Calculated properties

NbWV2O8 [P2/m] (+2% uniaxial strain along [100], other dimensions held) was studied in revPBE, where its density of states N(E) averaged over approximately EF ± 0.4 eV equals 0.474 states/eV per atom, its spin polarization near the Fermi level equals 74.83 % and its largest on-site spin moment equals 1.694 μB.
Within r2SCAN, Pb3STe2 [I4/mmm] (+1.6% biaxial strain in the (001) plane) is found to have a length of lattice vector a of 4.586 Å, a unit-cell parameter c of 18.97 Å, a ρ of 7.565 g/cm^3, a mean nearest-neighbour (NN) spacing of 3.072 Å, a minimum distance from S to its nearest neighbors of 2.948 Å and a maximum distance from S to its first-shell neighbors of 3.243 Å.